Calculated properties

Calculations on the gas-phase abstraction reaction between Cu(Me-amd) and chlorine atoms producing Cu(CH₃NC(CH₂)NCH₃) plus HCl (Me-amd: N,N'-dimethylacetamidinate) with PBE0-D3(BJ)//ωB97X-D3(BJ) (remark: the same calculation in ωB97M-V missed its lab check on transition metals' reaction enthalpies) yield a molar reaction enthalpy Δ_rH at T = 298 K of -34.2 kJ mol⁻¹.